Simulation summary

## PdTi2Si2(100) surface (P4/mbm, tetragonal), 12.4-Å-thick slab
optB88-vdW results
E_vac − EF: 3.89 eV

## Ga2Ba3(110) surface (C2/c, monoclinic), 18.4-Å-thick slab
r²SCAN results
E_vac − EF: 2.22 eV

## Bi6AgPt(11-20) surface (R-3, rhombohedral), 7.0-Å-thick slab
r²SCAN results
E_vac − EF: 4.19 eV

## AgPdSrSi2(100) surface (I-4m2, tetragonal), 8.7-Å-thick slab
PBEsol results
E_vac − EF: 3.87 eV

## Al2Ru3Ti(101) surface (P4/mmm, tetragonal), 11.4-Å-thick slab
HSE06 results
E_vac − EF: 4.15 eV

## IrTaSi(110) surface (Pnma, orthorhombic), 4.9-Å-thick slab
PBEsol results
E_vac − EF: 4.63 eV

## CoLaBN(100) surface (P4/nmm, tetragonal), 16.6-Å-thick slab
HSEsol+SOC results
E_vac − EF: 2.84 eV

## NiCoSi4(100) surface (Pmmn, orthorhombic), 7.5-Å-thick slab
r²SCAN results
E_vac − EF: 5.10 eV

## V2CSn MAX phase(11-20) surface, 4.6-Å-thick slab
r²SCAN+D3(BJ)-ATM+SOC results
E_vac − EF: 4.01 eV

## Sn4Pd(100) surface (P4/nbm, tetragonal), 12.9-Å-thick slab
PBEsol results
E_vac − EF: 4.28 eV

## Mg3ZrAu2 (Pmc21), (110) surface, 4.0 Å film
PBEsol results
E_vac − EF: 3.66 eV

## CoSn4 (I41/acd), (001) surface, 11.5 Å film
r²SCAN+rVV10 results
E_vac − EF: 4.51 eV

## PtHf3S4Te4 (P2/m, monoclinic), isolated sheet, number of layers: 2
rVV10 results
E_vac − EF: 5.10 eV

## Cu4Ni3(100) surface (C2/m, monoclinic), 10.8-Å-thick slab
r²SCAN results
E_vac − EF: 4.39 eV

## AlPtLa2(11-20) surface (R3m, rhombohedral), 11.3-Å-thick slab
r²SCAN+rVV10 results
E_vac − EF: 3.32 eV

## Co2La(11-20) surface (P6/mmm, hexagonal), 3.9-Å-thick slab
r²SCAN results
E_vac − EF: 3.33 eV

## Sc2Y2CSb2(100) surface (I4/mmm, tetragonal), 11.1-Å-thick slab
MS1 results
E_vac − EF: 3.26 eV

## InTi3(111) surface (Pm-3m, cubic), 9.5-Å-thick slab
HSE03 results
E_vac − EF: 4.34 eV

## HfScGe4(010) surface (Amm2, orthorhombic), 11.4-Å-thick slab
r²SCAN results
E_vac − EF: 4.44 eV

## BaMg2AuSi (I4mm), (100) surface, 9.1 Å film
WC results
E_vac − EF: 3.21 eV

## Pt2Cu (Cmcm), (100) surface, 3.8 Å film
r²SCAN results
E_vac − EF: 5.19 eV

## Co2Sr3O4Cl2, (101) thin film, approx. thickness 8 Å, Mn instead of the outermost Co
PBEsol results
E_vac − EF: 3.44 eV

## Pt2GeSn(001) surface (Pmmn, orthorhombic), 13.7-Å-thick slab
BLYP results
remark: doubtful
E_vac − EF: 4.13 eV

## Hf2PtSe3Te3, Br substituting for Se (site 2 of 3) in a sheet, 1 in 9
r²SCAN results
remark: doubtful
E_vac − EF: 5.32 eV